Task: estimate the HSE06 ΔSCF on r²SCAN+rVV10 geometries result for a C atom (bonded to 3 H and N; C-N 1.49 Å; one of 2 alike) of intact adsorbed ZrCp(NMe2)3 on bare β-Si3N4(0001) (coverage 0.67 per nm²) (remark: not checked against measurements; the surface is metastable, as it has a lower form; partly dissociated, with a bond stretched by over 18%).
Answer: XPS chemical shift of C 1s relative to carbon bonded to 3 H and N in gaseous cyclopentadienyl tris(dimethylamino)zirconium 0.40 eV